tetragonal HfCuGe2(113) (space group P4/nmm) | r²SCAN | work function Φ: 4.21 eV
monoclinic MoO2(10-1)/CuTe(001) junction | r2SCAN+rVV10 | work of separation W_sep: 0.302 J/m2 | shortest film–substrate distance: 3.15 Å | contact potential difference Φ(film) − Φ(substrate): 0.0494 eV